Simulation summary

According to LAK, Ti5Nb2C3N4 (R3m) has a density of states within about 0.4 eV of the Fermi energy of 0.325 states/eV per atom.

At the DFT (r2SCAN) level, C substituting for N (site 2 of 7) in Al4B4N7As (Pm) (14.3% C) shows a density of states within about 0.4 eV of the Fermi energy of 0.029 states/eV per atom.

At the DFT (PBEsol) level, Ti2MnCo (Fm-3m, no. 225) shows a density of states within about 0.4 eV of the Fermi energy of 0.565 states/eV per atom.

According to SCAN, ZrVSi4 (F222, no. 22) has a density of states within about 0.4 eV of the Fermi energy of 0.308 states/eV per atom.

According to DFT (PBE), a neutral N vacancy in HfNbCN (P-6m2) (32-atom cell) has a density of states within about 0.4 eV of the Fermi energy of 0.258 states/eV per atom.

According to DFT (PBE), V_O (q = 0) in Zr3O (P6_322, no. 182) (24 atoms per supercell) has a density of states within about 0.4 eV of the Fermi energy of 0.734 states/eV per atom.

At the PW91 level, Mn_Co in fcc Co (6.25% Mn doping) shows a density of states within about 0.4 eV of the Fermi energy of 1.294 states/eV per atom, a spin polarization near EF of -37.06 %, a total magnetization of the cell of 26.35 μB and a maximum spin magnetic moment on a single atom of 2.608 μB.

At the DFT (PBEsol) level, In_Ga (q = 0) in In2GaNAs2 (P3m1, no. 156) (24 atoms per supercell) shows a density of states within about 0.4 eV of the Fermi energy of 0.098 states/eV per atom.

According to DFT (PBE), Cl_N (site 1 of 2) in HfZr2CN2 (Imm2, no. 44) (25% Cl doping) has a density of states within about 0.4 eV of the Fermi energy of 0.291 states/eV per atom.

According to DFT (LDA), VHf2NbC4 (Pmmm) has a density of states within about 0.4 eV of the Fermi energy of 0.390 states/eV per atom.

According to DFT (LDA), a neutral P interstitial in TaWMo2P4 (Cm) (24-atom cell) has a density of states within about 0.4 eV of the Fermi energy of 0.464 states/eV per atom.

At the DFT (PBEsol) level, Hg_Al (site 1 of 2) in Li9Al4 (P-1, no. 2) (1/8 substitution) shows a density of states within about 0.4 eV of the Fermi energy of 0.289 states/eV per atom.

At the SCAN level, O substituting for N in Zr3N2 (R-3c) (1 in 12) shows a density of states within about 0.4 eV of the Fermi energy of 0.414 states/eV per atom.

At the DFT (PBE) level, HfTiN2 (Pmmn, no. 59) shows a density of states within about 0.4 eV of the Fermi energy of 0.346 states/eV per atom.

According to DFT (LDA), Mo_W (q = 0) in WMo (P4/mmm, no. 123) (32-atom simulation cell, +0.75% equibiaxial strain parallel to (001)) has a density of states within about 0.4 eV of the Fermi energy of 0.573 states/eV per atom.

At the DFT (r2SCAN) level, v_V (q = 0) (11-fold site) in TiV3O8 (Cm, no. 8) (36 atoms per supercell) shows a density of states within about 0.4 eV of the Fermi energy of 0.198 states/eV per atom, a spin polarization near EF of 87.58 %, a total magnetization of the cell of 4 μB and a maximum spin magnetic moment on a single atom of 0.998 μB.

At the GFN1-xTB (tight binding) level, As_Si (site 4 of 5) in Si5C3 (Pm, no. 6) (1/20 substitution) shows a density of states within about 0.4 eV of the Fermi energy of 0.136 states/eV per atom.

According to PW91, VW2NbO8 (Pmmm, no. 47) (remark: doubtful) has a density of states within about 0.4 eV of the Fermi energy of 0.535 states/eV per atom.

According to AM05, a neutral Te vacancy in InTe (Fm-3m) (32-atom cell) has a density of states within about 0.4 eV of the Fermi energy of 0.390 states/eV per atom.

According to revPBE, SnGeSi3 (R3m) has a density of states within about 0.4 eV of the Fermi energy of 0.054 states/eV per atom.

At the DFT (PBE) level, Cr substituting for W in WSiC2 (P63mc) (1 in 8) shows a density of states within about 0.4 eV of the Fermi energy of 0.425 states/eV per atom, a spin polarization near EF of 4.92 %, a total magnetization of the cell of 1.571 μB and a maximum spin magnetic moment on a single atom of 1.266 μB.

At the DFT (PBEsol) level, V6GaSi (Pm-3, no. 200) (remark: doubtful) shows a density of states within about 0.4 eV of the Fermi energy of 1.288 states/eV per atom.

At the DFT (r2SCAN) level, C_B in YRu3B2 (P6/mmm, no. 191) (8.33% C doping) shows a density of states within about 0.4 eV of the Fermi energy of 0.619 states/eV per atom.

According to DFT (PBEsol), V_Au (q = 0) in ThAu (Cmcm, no. 63) (24-atom simulation cell, +1.5% equibiaxial strain parallel to (001)) has a density of states within about 0.4 eV of the Fermi energy of 1.078 states/eV per atom.

According to RPBE, In substituting for Cd in LiCd (R-3m) (25% In) has a density of states within about 0.4 eV of the Fermi energy of 0.371 states/eV per atom.

At the DFT (PBE) level, PbSi3C2Ge2 (Cmm2) shows a density of states within about 0.4 eV of the Fermi energy of 0.288 states/eV per atom.

At the DFT (r2SCAN) level, Pd7Ga3 (C2/m) shows a density of states within about 0.4 eV of the Fermi energy of 0.299 states/eV per atom.

At the DFT (r2SCAN) level, H_i (q = 0) in BaPbNb2O6 (Fm-3m, no. 225) (30 atoms per supercell) shows a density of states within about 0.4 eV of the Fermi energy of 0.258 states/eV per atom.

At the DFT (PBE) level, Ta4InTe4Se4 (F-43m, no. 216) (remark: doubtful) shows a density of states within about 0.4 eV of the Fermi energy of 0.426 states/eV per atom.

At the DFT (PBEsol) level, Ti2AlN (P63/mmc) shows a density of states within about 0.4 eV of the Fermi energy of 0.443 states/eV per atom.

At the DFT (PBEsol) level, Ta3Nb2VC3 (P3m1, no. 156) shows a density of states within about 0.4 eV of the Fermi energy of 0.427 states/eV per atom.

According to LAK, B2 ScAl (Pm-3m) has a density of states within about 0.4 eV of the Fermi energy of 0.413 states/eV per atom.